First-principles data

the reaction HCOOH* → HCOO* + H* on Rh(211) precovered with 1.7 (MeCp) per nm², 1.78 nm² cell / RPBE//rev-vdW-DF2 (remark: the layer has a lower arrangement that the search missed; any barrier to entering the layer is left out) / transition-state level on the energy profile, with the gas-phase reactant as zero -0.04 eV
surface reaction CH₃CH₂I(ads) → C₂H₅(ads) + I(ads) on Mo(110) precovered with 2.3 ethylcyclopentadienyl groups per nm², periodic surface cell of 1.75 square nanometres / r2SCAN+rVV10//rev-vdW-DF2 (remark: the same calculation in rev-vdW-DF2 missed its lab check on clean surfaces' barriers; the barrier may be too high, as the path starts above the reactants' lowest state; the barrier may be too low, as DFT didn't follow the whole path; any barrier to entering the layer is left out) / transition-state level on the energy profile, with the gas-phase reactant as zero -0.62 eV
Ir(CH₂CHCH₂)₃* dissociation to Ir(CH₂CHCH₂)₂(CH₂CCH₂)* + H* on O/Ir(111) with 7.4 O atoms/nm², periodic surface cell of 1.61 square nanometres / optB88-vdW//rev-vdW-DF2 (remark: the same calculation in rev-vdW-DF2 missed its lab check on clean surfaces' barriers; the barrier may be far too high, as the path may not begin at the reactant's lowest pose; any barrier to entering the layer is left out) / transition-state level on the energy profile, with the gas-phase reactant as zero -0.57 eV
loss of one H atom from adsorbed H₂O to the Ru(101̄5) surface, leaving OH* and H*, at a C₂H₅ precoverage of 5.9 per nm², periodic surface cell of 1.35 square nanometres / rev-vdW-DF2 (remark: this method missed its lab check on clean surfaces' barriers; the layer has a lower arrangement that the search missed; the search may have missed a lower arrangement of the layer; any barrier to entering the layer is left out) / transition-state level on the energy profile, with the gas-phase reactant as zero 0.28 eV